Li2GeWO6 in R3 by at 0 K, r2SCAN → maximum clamped Pockels coefficient r^S 6.99 pm/V, clamped (n³r)_max 76.8 pm/V, highest ratio of constant-strain n³r to relative permittivity along the field 1.92 pm/V
orthorhombic K4S3Cl2 in Pnma by at 0 K, the Pockels tensor → maximum clamped Pockels coefficient r^S 0.00 pm/V, clamped (n³r/ε)_max with ε along the field 0.00 pm/V, highest clamped EO figure of merit n³r 0.00 pm/V
trigonal BiSrNaF6 in P-3 by at 0 K, the Pockels tensor → maximum clamped Pockels coefficient r^S 0.00 pm/V, highest ratio of constant-strain n³r to relative permittivity along the field 0.00 pm/V, clamped (n³r)_max 0.0 pm/V
tetragonal AlAgSiTe4 in I-4 by at 0 K, r2SCAN+rVV10 → maximum clamped Pockels coefficient r^S 5.88 pm/V, highest clamped EO figure of merit n³r 150.4 pm/V, clamped (n³r/ε)_max with ε along the field 14.54 pm/V
NaBiP2S6 in Pc by at 0 K, r2SCAN+rVV10 → maximum clamped Pockels coefficient r^S 24.28 pm/V, clamped (n³r)_max 412.4 pm/V, highest ratio of constant-strain n³r to relative permittivity along the field 20.73 pm/V
orthorhombic TiHgK2O4 in Amm2 by at 0 K, r2SCAN+rVV10 → maximum clamped Pockels coefficient r^S 23.11 pm/V, highest clamped EO figure of merit n³r 176.9 pm/V, clamped (n³r/ε)_max with ε along the field 15.03 pm/V
rhombohedral BNH2 in R3m by at 0 K, r2SCAN+rVV10 → maximum clamped Pockels coefficient r^S 3.84 pm/V, highest clamped EO figure of merit n³r 23.5 pm/V, clamped (n³r/ε)_max with ε along the field 6.51 pm/V
CsAu2F7 in Cc by at 0 K, LDA → maximum clamped Pockels coefficient r^S 4.15 pm/V, highest clamped EO figure of merit n³r 17.8 pm/V, highest ratio of constant-strain n³r to relative permittivity along the field 3.97 pm/V
orthorhombic BaTaO2N (barium tantalum oxynitride) in Pmc21 by at 0 K, r2SCAN → maximum clamped Pockels coefficient r^S 27.27 pm/V, highest clamped EO figure of merit n³r 443.3 pm/V, clamped (n³r/ε)_max with ε along the field 15.21 pm/V
triclinic Cd2B2O5 (cadmium pyroborate) in P-1 by at 0 K, the Pockels tensor → maximum clamped Pockels coefficient r^S 0.00 pm/V, highest ratio of constant-strain n³r to relative permittivity along the field 0.00 pm/V, clamped (n³r)_max 0.0 pm/V
orthorhombic RbIO3 (rubidium iodate) in Cmc21 by at 0 K, r2SCAN → maximum clamped Pockels coefficient r^S 6.22 pm/V, highest clamped EO figure of merit n³r 37.3 pm/V, clamped (n³r/ε)_max with ε along the field 4.71 pm/V
monoclinic Bi3LaO4S2 in Pc by at 0 K, r2SCAN → maximum clamped Pockels coefficient r^S 19.45 pm/V, clamped (n³r)_max 398.7 pm/V, highest ratio of constant-strain n³r to relative permittivity along the field 8.94 pm/V
trigonal SiAsH in P3m1 by at 0 K, PBEsol → maximum clamped Pockels coefficient r^S 3.24 pm/V, highest clamped EO figure of merit n³r 28.7 pm/V, highest ratio of constant-strain n³r to relative permittivity along the field 6.67 pm/V
orthorhombic Li2SiO3 (lithium metasilicate) in Cmc21 by at 0 K, r2SCAN → maximum clamped Pockels coefficient r^S 2.14 pm/V, highest clamped EO figure of merit n³r 9.0 pm/V, clamped (n³r/ε)_max with ε along the field 1.24 pm/V
Na3VSeS3 in Cc by at 0 K, r2SCAN → maximum clamped Pockels coefficient r^S 11.27 pm/V, highest clamped EO figure of merit n³r 144.5 pm/V, highest ratio of constant-strain n³r to relative permittivity along the field 10.35 pm/V